{"formula": "WTi3S3Se5", "sg": "Pm", "case": "+2.25% biaxial strain parallel to (001)", "xc": "PBE+D3(BJ)", "maximum first-shell S–neighbour separation r_max [Å]": 2.489, "strain perpendicular to the (001) plane [%]": -1.301}
{"formula": "HfPtS4", "sg": "P2/m", "case": "-3.6% biaxial strain in the (100) plane", "xc": "PBE+D3(BJ)", "maximum first-shell S–neighbour separation r_max [Å]": 2.509, "strain perpendicular to the (100) plane [%]": 2.964}
{"formula": "Ag6GeCrS8", "sg": "Pm", "case": "-1% biaxial strain parallel to (010)", "xc": "PBEsol", "maximum first-shell S–neighbour separation r_max [Å]": 2.492, "strain perpendicular to the (010) plane [%]": 1.426}
{"formula": "Pb4S3Se", "sg": "Pmmm", "case": "-3.6% biaxial strain parallel to (001)", "xc": "r2SCAN", "maximum first-shell S–neighbour separation r_max [Å]": 3.013, "strain perpendicular to the (001) plane [%]": 2.868}
{"formula": "Nb2WMoS8", "sg": "Cm", "case": "-1.5% uniaxial strain along [001]", "xc": "PBE+D3(BJ)", "maximum first-shell S–neighbour separation r_max [Å]": 2.454, "strain averaged over the two transverse directions [%]": 0.236}
{"formula": "WMoS4", "sg": "Pm", "case": "-1% biaxial strain parallel to (001)", "xc": "PBE+D3(BJ)", "maximum first-shell S–neighbour separation r_max [Å]": 2.400, "strain perpendicular to the (001) plane [%]": 0.525}
{"formula": "Ge4SSe3", "sg": "Pm", "case": "-0.8% biaxial strain parallel to (001)", "xc": "rev-vdW-DF2", "maximum first-shell S–neighbour separation r_max [Å]": 2.498, "strain perpendicular to the (001) plane [%]": 0.271}
{"formula": "W3ReS8", "sg": "Pmm2", "case": "-2.4% uniaxial deformation along [001]", "xc": "PBE+D3(BJ)", "maximum first-shell S–neighbour separation r_max [Å]": 2.415, "strain averaged over the two transverse directions [%]": 0.422}
{"formula": "NiPS3", "sg": "C2/m", "case": "-1% uniaxial strain along [100]", "xc": "PBE+D3(BJ)", "maximum first-shell S–neighbour separation r_max [Å]": 2.037, "strain averaged over the two transverse directions [%]": 0.209}
{"formula": "CdSn5S6", "sg": "Pm", "case": "+0.75% biaxial strain parallel to (010)", "xc": "r2SCAN+rVV10", "maximum first-shell S–neighbour separation r_max [Å]": 3.287, "strain perpendicular to the (010) plane [%]": -0.378}
{"formula": "VMo3Te2S6", "sg": "Pm", "case": "+0.8% uniaxial deformation along [100]", "xc": "r2SCAN+D3(BJ)", "maximum first-shell S–neighbour separation r_max [Å]": 2.569, "strain averaged over the two transverse directions [%]": -0.238}
{"formula": "PbSnSSe", "sg": "Pmm2", "case": "-0.75% biaxial strain parallel to (001)", "xc": "PBE", "maximum first-shell S–neighbour separation r_max [Å]": 3.396, "strain perpendicular to the (001) plane [%]": 0.657}
{"formula": "CuBiS2", "sg": "Pnma", "case": "+2.4% biaxial strain parallel to (001)", "xc": "PBE", "maximum first-shell S–neighbour separation r_max [Å]": 2.614}
{"formula": "ZrPtS4", "sg": "P2/m", "case": "+1.5% biaxial strain parallel to (100)", "xc": "r2SCAN+D3(BJ)", "maximum first-shell S–neighbour separation r_max [Å]": 2.568, "strain perpendicular to the (100) plane [%]": -1.276}
{"formula": "In2TeS", "sg": "Fmmm", "case": "-1% biaxial strain parallel to (100)", "xc": "r2SCAN", "maximum first-shell S–neighbour separation r_max [Å]": 2.505, "strain perpendicular to the (100) plane [%]": 0.416}
{"formula": "WSSe", "sg": "Cm", "case": "+0.8% biaxial strain in the (100) plane", "xc": "PBE+D3(BJ)", "maximum first-shell S–neighbour separation r_max [Å]": 2.425, "strain perpendicular to the (100) plane [%]": -0.286}